First-principles data

According to r²SCAN+rVV10, Tm-substituted polar orthorhombic ZrO2 with Tm on 18.8% of cation sites and 4.69% of the O sites vacant to compensate it (cell relaxed to zero stress, single Zr26Tm6O61 SQS, all units switched together via the tetragonal structure) (remark: not checked against measurements; the polar phase is strongly distorted; the reversed state isn't stable) has a barrier to reach the tetragonal phase of 2.2 meV per formula unit.

According to r²SCAN+rVV10, La-substituted polar orthorhombic Hf0.25Zr0.75O2 with La on 12.5% of cation sites and 3.12% of the O sites vacant to compensate it (cell relaxed to zero stress, single Zr21Hf7La4O62 SQS, all units switched together via the tetragonal structure) (remark: not checked against measurements; the polar phase is strongly distorted; the tetragonal structure is distorted; the reversed state isn't stable) has a barrier to reach the tetragonal phase of 9.8 meV per formula unit.

According to HSE06 on r²SCAN+rVV10 geometries, Y-substituted polar orthorhombic ZrO2 with Y on 12.5% of cation sites and 3.12% of the O sites vacant to compensate it ((001) epitaxial film, biaxial strain of -2%, alloy modelled by one Zr28Y4O62 SQS, spatially uniform switching via a tetragonal structure) (remark: not checked against measurements; a more distorted form of the stress-free polar phase is lower; the reversed state isn't stable) has a barrier to reach the tetragonal phase of 2.4 meV per formula unit.

At the r²SCAN+rVV10 level, polar orthorhombic (Pca21) Hf0.5Zr0.5O2 with Y on 12.5% of the cation sites and compensating vacancies on 3.12% of the O sites ((111) film at 0% biaxial strain, one quasi-random Hf14Zr14Y4O62 cell, uniform polarization reversal through the tetragonal structure) (remark: not checked against measurements; the reversed state isn't stable) shows a barrier to reach the tetragonal phase of 17.7 meV per formula unit.